First-principles data

[r²SCAN ΔSCF] low-density amorphous structure of InGaZnO₄ at 5.24 grams per cubic centimetre, O atom (neighbours Ga at 1.85 Å (which has 4 O), Zn at 1.98 Å (4 O), Zn at 2.00 Å (4 O), Zn at 2.29 Å (4 O); 2.15 Å from the defect) at an O vacancy (charge +2; the missing O was bonded to 1 Ga and 2 Zn; nearest metals Zn at 1.9 Å, Zn at 2.0 Å, Ga at 2.2 Å, Zn at 3.3 Å and Ga at 3.5 Å) (remark: not checked against measurements; a learned potential made the glass; without the cell's charged background, about 0.2 eV higher per unit of positive charge): ΔBE(O 1s) relative to the O mean in the defect-free film = 0.80 eV